First-principles data

The reaction N-H* + Hf(NEtMe)4 → N-Hf(NEtMe)3* + HNEtMe (Hf(NEtMe)4 = tetrakis(ethylmethylamido)hafnium) at a full inhibitor layer of butanal (bound by butanal → C4H8O*; 0.9 per nm²) on a-Si3N4 with 4.3 NH2/nm² and 4.3 NH/nm² (1.16 nm² periodic slab, gas held at 10 Pa) was studied in transition-state theory on HSE06-D3(BJ)//r2SCAN+rVV10 (remark: not checked against measurements; its edge-sharing tetrahedra may be unusually reactive; one patch of a glass that a learned potential made; the slab has a lower form; with estimated vibrations), where its log10 of the reverse rate constant in s⁻¹ (250 °C) equals 7.7 and its log10 of the reaction probability per collision (250 °C) equals -2.0.
A Fe_{C} center in zinc-blende silicon carbide (growth conditions chosen to minimise the dopant's formation energy, chemical potentials of -0.17 eV (Fe) and -0.22 eV (C) referenced to the elements) was studied in r2SCAN with HSE06 band edges (remark: an unsure finite-size correction; not checked against measurements), where its formation energy with Fermi level at valence band top (charge +3) equals 2.33 eV.
An O atom (in C5MoO5; bonded to C; one of 5 alike) of the adsorbed product of the step Mo(CO)6 → Mo(CO)5* + CO* on clean (111) surface of copper (coverage 1.14 × 10¹⁴ cm⁻²) was studied in RPBE ΔSCF on r2SCAN+rVV10 geometries (remark: its lab check passed, but had no case like this; the product may have lower forms), where its core-level O 1s binding energy (from the Fermi level, calibrated to one measured line) equals 532.30 eV.
Within r2SCAN, Cl at the asymmetric 104° grain boundary (2 -3 5)/(-1 0 -1) in MnP-type NiSi (lowest configuration found in the search, areal density 3.16 solute atoms/nm²) (remark: the solute changed the boundary's structure; a lower structure may exist) is found to have a shortest Cl-Si distance of 2.08 Å, a mean Bader charge of the Cl solute atoms of -0.64 e and a mean Voronoi volume of the Cl solute atoms of 20.2 Å³.
Within rev-vdW-DF2//r2SCAN+rVV10, the reaction AlCl* + F* + HCl(g) → AlCl2* + HF(g) at a top Al atom (originally bonded to 3 F and 3 O) on fluorinated alpha-Al2O3(0001), 10.2 F/nm² (after surface restructuring, in a cell of 1.37 nm²) (remark: not checked against measurements; a state may be metastable; the starting site has a lower form; the surface has many rebuilt forms, and lower ones may exist) is found to have a reaction energy of the ligand's uptake of 0.41 eV.
gaseous Si(OiPr)4 was studied in PBE0-D3(BJ), where its dipole moment equals 0.00 D, its HOMO energy equals -7.96 eV, its computed HOMO-LUMO gap equals 7.76 eV, its zero-point energy equals 1042.8 kJ/mol, its standard entropy at 298 K equals 653 J/(mol K) and its harmonic wavenumber of the strongest infrared band equals 1084 cm-1.
Within r2SCAN-D4//ωB97X-D3(BJ), the gas-phase dissociative electron attachment e⁻ + SeHPh → SeH + Ph⁻ (remark: not checked against measurements) is found to have a thermochemical threshold energy at 0 K of 2.17 eV.
Within DD-PBE0 + transition-state theory with r2SCAN prefactors, O-vacancy defect in low-density a-InGaZnO4 (5.53 g cm⁻³) (168-atom supercell, sample 4) (remark: a learned potential made the glass; not checked against measurements; the highest saddle's energy is only estimated; corrected for the glass's own relaxation) is found to have a log10 of the defect's diffusivity in cm²/s (charge +2, at 100 °C) of -17.9, a log10 of the defect's diffusivity in cm²/s (charge +2, at 200 °C) of -14.4, a log10 of the defect's diffusivity in cm²/s (charge +2, at 300 °C) of -12.2 and a log10 of the defect's diffusivity in cm²/s (charge +2, at 400 °C) of -10.5.
Within scalar-relativistic CCSD(T), an isolated Br⁰–Re⁰ atom pair (lowest-energy electronic solution found, vs. two non-interacting atoms) (remark: not checked against measurements; lacks spin-orbit coupling, which matters here) is found to have an interaction energy (1.1 Å apart) of 136.0 eV, an interaction energy (1.2 Å apart) of 86.70 eV, an interaction energy (1.3 Å apart) of 55.47 eV, an interaction energy (1.4 Å apart) of 35.41 eV, an interaction energy (1.5 Å apart) of 22.42 eV and an interaction energy (1.6 Å apart) of 13.50 eV.
An H atom (neighbours Zn at 1.76 Å (which has 4 O), Zn at 1.78 Å (3 O); nearest O at 2.35 and 2.64 Å) with the most spin in its sphere at interstitial H (charge 0; as H on metal; nearest metals Zn at 1.8 Å, Zn at 1.8 Å, In at 3.0 Å, In at 3.1 Å and Zn at 3.2 Å) in indium zinc oxide (amorphous, 1 In per 2 Zn) was studied in r2SCAN (remark: a learned potential made the glass; the structure isn't a minimum in HSE06; this form is never the stable one in HSE06), where its isotropic ¹H hyperfine coupling equals 665 MHz, its principal ¹H hyperfine value (smallest in size) equals 663 MHz, its principal ¹H hyperfine value (middle in size) equals 664 MHz and its principal ¹H hyperfine value (largest in size) equals 667 MHz.
Within HSE06 on r2SCAN+rVV10 geometries, an isolated slab with 7 metal-atom layers built from bulk P21/c ZrO2 in the (011) orientation (uncovered surfaces) (remark: not checked against measurements; the k-mesh can miss a band edge) is found to have an ionisation energy (face with the higher vacuum level) of 7.11 eV, an ionisation energy (face with the lower vacuum level) of 6.70 eV, an electron affinity (face with the higher vacuum level) of 2.09 eV, an electron affinity (face with the lower vacuum level) of 1.68 eV and a computed band gap (counting any surface states) of 5.0 eV.
Within transition-state theory on optB88-vdW//r2SCAN+rVV10, tetrakis(dimethylamido)hafnium adsorbed on a full inhibitor layer of butylamine (bound by BuNH2 → C4H10N* + ½ H2; 6.1 per nm²), less one molecule per cell, on bare tungsten(110) (1.48 nm² periodic slab, gas held at 10 Pa) (remark: not checked against measurements; with estimated vibrations) is found to have a log10 of the equilibrium fractional coverage by the intact molecule, ignoring reactions (250 °C) of -8.1.
A Zn atom (bonded to 4 O at 1.87 to 2.11 Å) in amorphous In-Ga-Zn oxide (In:Ga:Zn = 4:1:1) (defect-free, quenched sample 1) was studied in r2SCAN (remark: such values missed their lab check; a learned potential made the glass), where its quadrupole coupling C_Q of ⁶⁷Zn equals -31.0 MHz and its field-gradient asymmetry η equals 0.69.
Within ωB97M-V without VV10//ωB97X-D3(BJ), gaseous B(OEt)2 (name: diethoxoboron) (remark: not checked against measurements) is found to have a mean static electronic polarizability of 11.6 Å³.
atomic Cl adsorbed on bare β-Mo2N(001) (coverage of 0.69 × 10¹⁴ cm⁻²) was studied in r2SCAN+rVV10 (remark: this method missed its lab check; the surface is metastable, as it has a lower form; a bond of the surface opens), where its adsorption energy (negative if bound) equals -4.44 eV and its adsorption energy (against half a free Cl2 molecule) equals -3.13 eV.
Within optB88-vdW//rev-vdW-DF2, TiH(NH2)F* → Ti(NH2)F* + H* on N/Ti-terminated TiN(100) (remark: the same calculation in rev-vdW-DF2 missed its lab check) is found to have an activation barrier from the adsorbed reactant of 1.15 eV.